## strontium dialuminate in C2/c, Cd replacing Al (Cd_Al) (site 1 of 2), site fraction 1/16
r2SCAN results
total spin magnetic moment of the cell: 1 Bohr magnetons
maximum spin magnetic moment on a single atom: 0.529 Bohr magnetons

## TiRu, (110) surface slab, ca. 9 Å thick, outermost titanium exchanged for aluminum
WC results
work function Φ: 4.69 eV

## TiTa2Ge3Si3(001) surface in C2, slab thickness = 13.3 Å
r2SCAN results
work function Φ: 4.26 eV

## KHI2 in I4/mcm
r2SCAN-L results
formation energy: -0.94 eV/atom

## SrYAuSe3(010) surface in P21/m, slab thickness = 10.2 Å
PBEsol results
electron affinity (EA): 4.03 eV

## Y2Pd2Au(100) surface in P4/mbm, slab thickness = 14.8 Å
HSE06 results
work function Φ: 3.29 eV

## Pb3SnSe4(110) surface in P4/mmm, slab thickness = 15.1 Å
r2SCAN results
remark: doubtful
E_surf: 0.16 J/m²

## ordered Hg0.4Zn0.6Se0.4Te0.6 in R3m
r2SCAN results
electron band mass: 0.04 m₀

## MoCo2Pt(100) surface in I-4m2, slab thickness = 5.5 Å
PBEsol+DMFT results
largest long-lived d-shell local moment in the paramagnetic state: 1.486 Bohr magnetons
max. d-shell μ_inst: 1.899 Bohr magnetons
mass enhancement factor: 3.224

## Ca3Sc2HfAs6 in C2/m
LDA results
DOS near EF (about ±0.4 eV): 0.454 states/eV per atom

## ordered GaP0.25As0.5Sb0.25 in Amm2, neutral P vacancy (V_P), supercell size: 32 atoms, reference: pure elements
PET-OMat-S (machine-learned potential) results
E_form: 2.93 eV

## Ta5AlSi2 in I4/mcm, neutral interstitial H (H_i), supercell size: 32 atoms, reference: pure elements
PET-MAD-S 1.6 (machine-learned potential) results
E_form: -0.31 eV

## TiMnRhSn in F-43m, neutral Sn vacancy (V_Sn), supercell size: 32 atoms, reference: pure elements
MACE-MPA-0+D3(BJ) (machine-learned potential) results
E_form: 3.20 eV

## Cu2GaFeS4 in C2
SCAN+rVV10 results
DOS near EF (about ±0.4 eV): 0.314 states/eV per atom
spin polarization near the Fermi level: -25.67 %
maximum spin magnetic moment on a single atom: 3.614 Bohr magnetons

## Fe2Ir3 in R-3m
r2SCAN results
DOS near EF (about ±0.2 eV): 0.905 states/eV per atom
spin polarization near the Fermi level: -20.13 %
maximum spin magnetic moment on a single atom: 3.078 Bohr magnetons

## Ti2Pt2GaSb in I-42d, Nb replacing Ti (Nb_Ti), site fraction 1/8
PBEsol results
calculated largest spacing between adjacent energy levels near the Fermi level: 0.752 eV
calculated E_LUMO − E_HOMO: 0.000 eV

## Sr2SbBr(101) surface in I41/amd, slab thickness = 17.5 Å
HSE12 results
calculated band gap Eg: 1.96 eV

## Mg4Sc5Au in P4/mmm, neutral Sc vacancy (site 1 of 3), 40-atom cell, from the pure elements
SOGGA results
remark: doubtful: it includes the strain energy of another functional's geometry
E_form: 1.64 eV

## Sr2Rh4BiSb3 in C222, Sn replacing Sb (Sn_Sb) (5-fold site), site fraction 1/9
AM05 results
DOS near EF (about ±0.4 eV): 0.661 states/eV per atom

## Nb, (111) film, about 11 Å thick
PBEsol results
a: 5.372 Å
mean nearest-neighbor separation: 2.756 Å
vertical height h between the lowest and highest atoms: 8.604 Å

## BaCaHgBi2(110) surface in Cmc21, slab thickness = 9.4 Å
vdW-DF-cx results
electron affinity (EA): 3.55 eV

## Pd6CuIn5 in C2/m, neutral Cu-on-In antisite defect (Cu_In) (site 1 of 3), 24-atom host supercell
HSE06 results
DOS near EF (about ±0.4 eV): 0.298 states/eV per atom

## Na2HgBr4 in Cmmm, neutral Hg interstitial, 28-atom cell, from the pure elements
MACE-MPA-0 (machine-learned potential) results
E_form: 0.44 eV

## Al3PAs2 in P63mc, (10-10) surface, 10.3 Å film
HSE06 results
E_surf: 0.76 J/m²

## rock-salt ScSe in Fm-3m, Re substituting for Sc, 25% Re
r2SCAN results
DOS near EF (about ±0.4 eV): 0.548 states/eV per atom

## ordered Cd0.8Hg0.2S0.8Te0.2 in Imm2
PBEsol results
θD from elastic constants: 188.9 K

## K2VCl3F(010) surface in Immm, slab thickness = 12.2 Å
HSE06 results
remark: not the ground state
calculated band gap Eg: 2.91 eV

## MnFeCo2Ni4 in P-4m2, Li replacing Mn (Li_Mn), site fraction 1/4
PBEsol results
DOS near EF (about ±0.4 eV): 1.115 states/eV per atom
spin polarization near the Fermi level: -13.00 %
total spin magnetic moment of the cell: 39.25 Bohr magnetons
maximum spin magnetic moment on a single atom: 2.786 Bohr magnetons

## LaCuO3 in Imma, neutral O interstitial, 40-atom cell
PBEsol results
DOS near EF (about ±0.4 eV): 0.382 states/eV per atom

## NiAl3 in Pnma, Pt substituting for Ni, 1 in 8
PET-OMat-S (machine-learned potential) results
ΔE_sub: -0.96 eV

## Al4N2PAs in P3m1, (11-20) surface, 3.5 Å film
PBEsol results
electron affinity (EA): 3.22 eV

## TeO3 in R-3c, Ti substituting for Te, 1 in 8
LDA results
remark: doubtful: it includes the strain energy of another functional's geometry
ΔE_sub: -2.25 eV